{"compound": "Ti2WMoS8", "space_group": "Pmm2", "method": "HSE06", "calculated band gap [eV]": 0.0}